compound & space group & functional & remark & result \\
\hline
cubic MgPb₃ & Pm3̄m & TPSS & doubtful & N(E) within ~0.2 eV of E_F 0.426 states/eV per atom; average v_F 6.975 10⁵ m/s \\
monoclinic In₂PSb & Cm & r2SCAN & - & N(E) within ~0.2 eV of E_F 0.395 states/eV per atom \\